| Formula | Symmetry | Theory | Remark | Cell volume per atom [Å3/atom] |
|---|---|---|---|---|
| ThCuPO | P4/nmm, No. 129 | SevenNet-l3i5 (machine-learned potential) | - | 15.8 |
| Ga4N3P | R3m | PET-OMat-S (machine-learned potential) | - | 13.7 |
| ordered Si$_2$Se$_{0.5}$S$_{0.5}$ | P-1, No. 2 | LDA | - | 21.1 |
| Si4CGe3 | Cm | r2SCAN | - | 18.2 |
| V$_2$MnNi$_3$Ga$_2$ | Pn-3m, No. 224 | SevenNet-0 (machine-learned potential) | - | 12.1 |
| Ca4ZnO5 | I4 | HSE06 | - | 13.1 |
| Ta3V2C5 | C2/m | PBEsol | - | 10.2 |
| Au$_3$InSbBi | P2$_1$/m, No. 11 | PBEsol | - | 22.3 |
| Zr$_3$Pd$_3$PtAs$_4$ | Cm, No. 8 | HSE06 | - | 20.2 |
| Gd$_3$Pd$_3$Cd$_2$Sn | Amm2, No. 38 | PBEsol | - | 21.4 |
| Cs$_2$BaZn$_2$S$_4$ | C2/m, No. 12 | r2SCAN | - | 30.1 |
| CoPSe | P213 | r2SCAN | - | 14.5 |
| VFe$_2$PdPt$_5$ | Fmm2, No. 42 | PBEsol | doubtful | 13.9 |
| BaSrCuSb | F-43m, No. 216 | r2SCAN | - | 32.7 |
| Tl2ZnF4 | I4/mmm | r2SCAN | - | 16.8 |
| Be$_2$HgZn$_3$S$_6$ | C2, No. 5 | PBEsol | - | 18.2 |
| GaAl$_2$PSb$_2$ | Imm2, No. 44 | HSE06 | - | 26.0 |
| CdSn$_2$I$_6$ | C2/m, No. 12 | rVV10 | - | 39.9 |
| Ti$_8$C$_2$N | C2/m, No. 12 | r2SCAN | - | 13.9 |
| Zn$_3$Cd$_3$S$_2$SeTe$_3$ | Cm, No. 8 | PBEsol | - | 26.8 |
| InAlBSb$_3$ | Cm, No. 8 | SevenNet-l3i5 (machine-learned potential) | - | 27.4 |
| BaCaZnN$_2$ | I4mm, No. 107 | AM05 | - | 19.4 |
| VSnS3Se | Ima2 | r2SCAN | - | 22.3 |
| Sr$_2$MgBi$_2$ | Cmc2$_1$, No. 36 | r2SCAN | - | 35.9 |